Simulation summary

* gaseous NHtBu, name: tert-butylaminyl radical: ωB97M-V without VV10//ωB97X-D3(BJ) (remark: not checked against measurements) isotropic static electronic polarizability 9.05 Å3
* gaseous BO, name: boron monoxide: ωB97M-V without VV10//ωB97X-D3(BJ) (remark: not checked against measurements) isotropic static electronic polarizability 2.55 Å3
* gaseous Hf(NMe2)3, name: tris(dimethylamido)hafnium: ωB97M-V without VV10//ωB97X-D3(BJ) (remark: not checked against measurements) isotropic static electronic polarizability 24.3 Å3
* gaseous MoF2Cl3, name: trichlorodifluoromolybdenum: ωB97M-V without VV10//ωB97X-D3(BJ) (remark: not checked against measurements) isotropic static electronic polarizability 13.6 Å3
* gaseous Cu(PH3), name: (phosphine)copper: ωB97M-V without VV10//ωB97X-D3(BJ) (remark: not checked against measurements) isotropic static electronic polarizability 13.6 Å3
* gaseous Ta(OMe), name: methoxotantalum: ωB97M-V without VV10//ωB97X-D3(BJ) (remark: not checked against measurements) isotropic static electronic polarizability 14.7 Å3
* gaseous TaO(OH)3, name: trihydroxooxotantalum: ωB97M-V without VV10//ωB97X-D3(BJ) (remark: not checked against measurements) isotropic static electronic polarizability 7.92 Å3
* gaseous AlF3(py), name: trifluoro(pyridine)aluminium: ωB97M-V without VV10//ωB97X-D3(BJ) (remark: not checked against measurements) isotropic static electronic polarizability 12.3 Å3
* gaseous MoH2F, name: fluorodihydridomolybdenum: ωB97M-V without VV10//ωB97X-D3(BJ) (remark: not checked against measurements) isotropic static electronic polarizability 6.89 Å3
* gaseous RuBr(CO)2, name: bromodicarbonylruthenium: ωB97M-V without VV10//ωB97X-D3(BJ) (remark: not checked against measurements) isotropic static electronic polarizability 13.4 Å3
* gaseous Ni(CO)(CNMe), name: carbonyl(methyl isocyanide)nickel: ωB97M-V without VV10//ωB97X-D3(BJ) (remark: not checked against measurements) isotropic static electronic polarizability 13.4 Å3
* gaseous B(vinyl), name: vinylboron: ωB97M-V without VV10//ωB97X-D3(BJ) (remark: not checked against measurements) isotropic static electronic polarizability 6.91 Å3
* gaseous Sn(acac), name: (acetylacetonato)tin: ωB97M-V without VV10//ωB97X-D3(BJ) (remark: not checked against measurements) isotropic static electronic polarizability 18.4 Å3
* gaseous BMeBr, name: bromo(methyl)boron: ωB97M-V without VV10//ωB97X-D3(BJ) (remark: not checked against measurements) isotropic static electronic polarizability 7.89 Å3
* gaseous Au(C2H4), name: (ethylene)gold: ωB97M-V without VV10//ωB97X-D3(BJ) (remark: not checked against measurements) isotropic static electronic polarizability 10.4 Å3
* gaseous GeS2, name: germanium disulfide: ωB97M-V without VV10//ωB97X-D3(BJ) (remark: not checked against measurements) isotropic static electronic polarizability 11.0 Å3